Calculated properties

compound, symmetry, case, method, result
In2Te, "C2/m, No. 12", -, hybrid DFT (HSE06), computed electronic band gap 0.00 eV
CaRhZn5, "P4/mmm, No. 123", -, DFT (PBEsol), formation energy -0.14 eV/atom
Mg2SSe, "R-3m, No. 166", under 5 GPa, hybrid DFT (HSE06), computed min. direct gap 3.900 eV
Sr4As, "Pm-3m, No. 221", fixed Ba4As cell, HISS+SOC, computed electronic band gap 0.00 eV
HgZn3Se3Te, P3m1, -, DD-RSH-CAM, computed electronic band gap 1.39 eV
MoSTe, P-6m2, -, r2SCAN+D3(BJ), lattice constant a 3.338 angstrom; c 13.25 angstrom; calculated density 6.641 g cm⁻³; mean nearest-neighbour (NN) spacing 2.566 angstrom
AgTaSe3, Cmcm, -, DFT (r2SCAN), cell volume per atom 21.4 A^3/atom
In2GaP2Sb, Cm, -, DFT (PBEsol), Debye temperature (elastic) 276.1 K